Computed values

MeOH adsorbed on bare monoclinic ZrO2(001), coverage 0.93 per nm², intact by r2SCAN+rVV10 (remark: the surface is metastable, as it has a lower form; at best metastable, as a reacted form is lower in r2SCAN+rVV10) => shortest bond from adsorbate O to surface Zr 2.35 Å, shortest hydrogen bond (O-H···O, from the adsorbate's H to the acceptor) 1.67 Å, largest change in O-H bond length on adsorption 0.049 Å, largest change in C-O bond length on adsorption 0.029 Å, largest change in C-H bond length on adsorption -0.011 Å